Calculated properties

When tetragonal rubidium sodium cadmium selenide RbNaCdSe2 in I-4m2 is calculated with EV93, the m_e* is 0.24 m₀.
When rhombohedral HgGa4As4S in R3m is calculated with DFT-PBEsol (remark: doubtful: the gap is so narrow that the bands may be inverted), the m_e* is 0.02 m₀.
We ran r2SCAN+D3(BJ) on triclinic H2InIBr4 in P1 and found that its m_e* is 0.70 m₀.
When orthorhombic Sc2BiSbO8 in Immm is calculated with DFT-PBEsol, the m_e* is 0.28 m₀.
When rhombohedral Ge3Si11 in R3m is calculated with DFT-r2SCAN, the m_e* is 0.26 m₀.
When orthorhombic ordered Rb0.5K0.25Na0.25AuSe0.5S0.5 in Imm2 is calculated with DFT-PBEsol, the m_e* is 0.37 m₀.
We ran mBJ on triclinic tin lead chloride SnPbCl4 in P-1 and found that its m_e* is 0.83 m₀.
We ran r2SCAN+SOC on orthorhombic In5Sb3Se3 in Pmm2 (remark: doubtful: the gap is so narrow that the bands may be inverted) and found that its m_e* is 0.06 m₀.